Ga₆Te₅Se, two-dimensional (2D) nanosheet | r2SCAN (remark: doubtful) | electron affinity (EA): 3.75 eV
ZrTaO₄ (I4₁md, no. 109) | PBEsol | theoretical E_g: 0.00 eV